DFT results

Q: What does HSE06 give for Be substituting for Sn in free-standing monolayer 1T-SnS2 (remark: such values missed their lab check)?
A: The charge-state transition level (0/2-) referenced to the VBM is 2.27 eV, the charge-state transition level (0/2-) under the CBM is 0.25 eV and the position of the 0/-2 defect transition level relative to E_vac is -5.17 eV.

Task: estimate the r²SCAN+rVV10 with HSE06 band edges result for Cr on Al's site in In3AlAs4 [P-43m] (an ordered alloy) (remark: spin-orbit coupling matters here, and is left out; less sure for a partly filled d or f shell; this method missed its lab check).
Answer: charge-state transition level (+/0) referenced to the VBM 0.42 eV, charge-state transition level (+/0) under the CBM 0.62 eV, charge-state transition level (0/-) referenced to the VBM 0.90 eV and charge-state transition level (0/-) under the CBM 0.14 eV

Q: What does rev-vdW-DF2 give for substitutional vanadium (V on Se) in free-standing 1L 2H-WSe2 (remark: such values missed their lab check)?
A: The charge-state transition level (+/0) referenced to the VBM is -0.02 eV, the charge-state transition level (+/0) under the CBM is 1.62 eV, the position of the +1/0 defect transition level relative to E_vac is -5.33 eV, the charge-state transition level (0/-) referenced to the VBM is 1.49 eV, the charge-state transition level (0/-) under the CBM is 0.11 eV and the position of the 0/-1 defect transition level relative to E_vac is -3.83 eV.

Task: estimate the r²SCAN+rVV10+SOC result for Hf on Mo's site beside an adatom of H in free-standing monolayer 2H-MoS2 (remark: the same atoms are lower as another defect; such values missed their lab check).
Answer: charge-state transition level (+/0) referenced to the VBM -0.22 eV, charge-state transition level (+/0) under the CBM 1.95 eV, position of the +1/0 defect transition level relative to E_vac -6.34 eV, charge-state transition level (0/-) referenced to the VBM 0.69 eV, charge-state transition level (0/-) under the CBM 1.04 eV and position of the 0/-1 defect transition level relative to E_vac -5.44 eV

Task: estimate the r2SCAN result for C at the O position (CO) in baddeleyite-type hafnium oxide (O site, CN = 3 (Hf), d_avg = 2.08 Å, M = 1 μB (q = +3), 0 μB (q = +2)) (remark: it has rearranged away from the named sites; one charge is never the lowest (negative U); the spin is unsure; this method missed its lab check).
Answer: charge-state transition level (3+/2+) referenced to the VBM 2.24 eV and charge-state transition level (3+/2+) under the CBM 2.35 eV

Task: estimate the HSE06 result for an O interstitial complexed with a N interstitial (O(i)–N(i)) in 4H-silicon carbide (lowest-energy structure taken separately for each charge) (remark: not checked against measurements).
Answer: charge-state transition level (+/-) referenced to the VBM 1.63 eV, shift per unit pressure of the (+1/-1) defect level measured from the valence band edge, ET − EV -2 meV/GPa and d(EC − ET)/dp, +1/-1 level 4 meV/GPa

Q: What does r²SCAN+rVV10+SOC give for vanadium incorporated in place of zirconium in a single 1T-ZrS2 layer in vacuum (remark: such values missed their lab check)?
A: The charge-state transition level (0/-) referenced to the VBM is 0.71 eV, the charge-state transition level (0/-) under the CBM is 0.78 eV, the position of the 0/-1 defect transition level relative to E_vac is -6.05 eV, the charge-state transition level (-/2-) referenced to the VBM is 1.71 eV, the charge-state transition level (-/2-) under the CBM is -0.21 eV and the position of the -1/-2 defect transition level relative to E_vac is -5.05 eV.

Q: What does r2SCAN give for Ge on N's site in beta-Si3N4 [P63/m] (on the N site with 3 Si neighbours at a mean 1.74 Å, net spin 1 μB at charge -2 and 0 μB at charge -3) (remark: it has rearranged away from the named sites; one charge is never the lowest (negative U); this method missed its lab check)?
A: The charge-state transition level (2-/3-) referenced to the VBM is 4.53 eV and the charge-state transition level (2-/3-) under the CBM is 0.46 eV.

Q: What does HSE06 give for a N interstitial (N(i)) in alpha-gallium oxide (remark: a lower state may be missing; an unsure finite-size correction; the host's gap may be too narrow; this method missed its lab check)?
A: The charge-state transition level (5+/3+) referenced to the VBM is 1.41 eV and the charge-state transition level (5+/3+) under the CBM is 3.23 eV.

Task: estimate the HSE06 result for Se at the O position (SeO) in B-tantalum pentoxide (8f position, CN = 2 (Ta), average neighbour distance 1.92 Å) (remark: an unsure finite-size correction; the host's gap is unsure).
Answer: charge-state transition level (6+/4+) referenced to the VBM 1.97 eV and charge-state transition level (6+/4+) under the CBM 2.79 eV

Task: estimate the r²SCAN with HSE06 band edges result for C at the N position (CN) in sinoite (disilicon dinitride oxide) (remark: the carriers may be the host's own; a charge may not be stable; the host's gap may be too narrow; this method missed its lab check).
Answer: charge-state transition level (+/0) referenced to the VBM 0.34 eV and charge-state transition level (+/0) under the CBM 6.27 eV

Q: What does DD-RSH-CAM give for interstitial Fe in zinc-blende GeSi [F-43m] (remark: a lower state may be missing; a less sure level; less sure for a partly filled d or f shell; a charge may not be stable; this method missed its lab check)?
A: The charge-state transition level (2+/+) referenced to the VBM is 0.15 eV and the charge-state transition level (2+/+) under the CBM is 0.86 eV.

Task: estimate the G₀W₀@r²SCAN + r²SCAN relaxation energies result for Ti at the Sc position (TiSc) in Al7N8Sc [Cm] (ordered alloy) (remark: less sure for a partly filled d or f shell; the host's gap may be too narrow; not converged with the cell's size; not checked against measurements).
Answer: charge-state transition level (+/0) referenced to the VBM 4.28 eV

Q: What does HSE06 give for Au at the Ga position (AuGa) in InGaZnO4 (IGZO) [P2/m] (cation-ordered phase, lowest-total-energy configuration at each defect charge) (remark: not checked against measurements)?
A: The charge-state transition level (+/0) referenced to the VBM is 0.71 eV, the shift per unit pressure of the (+1/0) defect level measured from the valence band edge, ET − EV is -7 meV/GPa and the d(EC − ET)/dp, +1/0 level is 30 meV/GPa.

Task: estimate the r2SCAN result for a substitutional Mg atom (MgSi) in Si (silicon) (spin magnetic moments of 1 and 0 μB in charge states -1 and -2, respectively) (remark: this method missed its lab check).
Answer: charge-state transition level (-/2-) referenced to the VBM 0.59 eV and charge-state transition level (-/2-) under the CBM 0.18 eV

Q: What does G₀W₀@r²SCAN + r²SCAN relaxation energies give for As at the O position (AsO) in Pb2ZrTiO6 (PZT 50/50) [R3m] (Wyckoff 9b, neighbors Zr ×1, Ti ×1, Pb ×1, avg. distance 2.19 Å) (remark: an unsure finite-size correction; the host's gap is unsure; not converged with the cell's size; not checked against measurements)?
A: The charge-state transition level (5+/3+) referenced to the VBM is 2.19 eV.